TiTaHfO6 [Imm2] by MACE-MPA-0 (machine-learned potential) → volume per atom 10.3 Å³ per atom
VOCl, sheet, -1% biaxial strain in its plane by r²SCAN → E_vac − E_VBM 5.73 eV
MoW3Si8 [C2/m], +0.75% uniaxial strain along [010] by MACE-MPA-0 (machine-learned potential) → volume per atom 13.6 Å³ per atom
Cd7MgSe3Te5 [Cm] by PBE+D3(BJ) → calculated direct band gap 0.596 eV
Co3RuSi8 [R-3m], +2.4% uniaxial strain along [1-100] by r²SCAN → density of states within about 0.4 eV of the Fermi energy 0.349 states/eV per atom
V2Hf3N5 [R-3m], +2% uniaxial strain along [0001] by GGA-PBE → a-axis lattice constant 3.118 Å, c-axis length 37.84 Å, density ρ 11.06 g cm⁻³, nearest-neighbor distance averaged over all atoms 2.181 Å, minimum first-shell coordination distance d_min of V 2.071 Å, longest V–X distance (X = first-shell neighbor) 2.206 Å
Cr3W2Ta3N4 [P4mm], +1.2% biaxial strain in the (001) plane by GGA-PBE → volume per atom 11.6 Å³ per atom
FeRuBi2O6 [R3], +1.5% uniaxial strain along [0001] by LDA → net spin moment 0.39 μB per atom